Formula	Symmetry	System	Theory	Result
C₈GeSi₇	R3m	-	DFT (r2SCAN)	volume 10.5 Å³/atom
AgPPb	R3m	-	hybrid DFT (HSE06)	density 6.438 g/cm³; mean distance to the nearest neighbour 2.475 Å; lattice constant a 4.018 Å; lattice constant c 19.16 Å; mean distance from the Pb site to its 4 nearest neighbours 2.661 Å
Be₃Hg₃Se₄Te₂	P3m1	-	PET-MAD-S 1.6 (machine-learned potential)	energy of formation -0.39 eV/atom
GeHf₂	I4/mcm	[001], [110] shear strain component = +3%	DFT (LDA)	density of states within about 0.2 eV of the Fermi level 0.404 states/eV per atom